Q: What does HSE06-D3(BJ)//r²SCAN+rVV10 give for the etch step (*Si)GeBr3 + HCl(g) → *SiH + GeBr3Cl(g) (HCl breaking the last Ge-Si back bond) on Si(111), with one H on each top Si atom (1.15 nm² cell) (remark: not checked against measurements)?
A: The binding energy of the reactant to the surface (negative if bound) is -0.27 eV, the energy of the separated products relative to the separated reactants is 0.53 eV, the final-state energy relative to the separated reactants (products still adsorbed) is 0.18 eV and the desorption energy of the gas-phase product is 0.35 eV.

Task: estimate the rev-vdW-DF2//r²SCAN+rVV10 result for the etch step (*O)3Si(NH2) + HF(g) → (*O)3SiF + NH3(g) (HF replacing NH2) on hydroxylated (101) face of α-cristobalite (SiO2) bearing 4.9 Q³ silanols per nm² (lateral cell size: 1.63 nm²) (remark: not checked against measurements).
Answer: binding energy of the reactant to the surface (negative if bound) -0.81 eV, energy of the separated products relative to the separated reactants -0.62 eV, final-state energy relative to the separated reactants (products still adsorbed) -0.96 eV and desorption energy of the gas-phase product 0.34 eV